| formula | theory | remark | result |
|---|---|---|---|
| H-transfer step from adsorbed BH2OH to the Mo(110) surface, BH2OH* → BHOH* + H* | RPBE//rev-vdW-DF2 | - | transition-state energy relative to the adsorbed reactant 0.16 eV; ETS relative to the gas-phase reactant -1.31 eV |
| Mo monomer on a monolayer of W strained pseudomorphically to Ru(0001) | GGA-PBEsol | the same calculation in r2SCAN+rVV10 missed its lab check on metal adatoms; the added element's arrangement is assumed | energy change on adsorbing an isolated atom on the surface (negative if bound) -6.300 eV |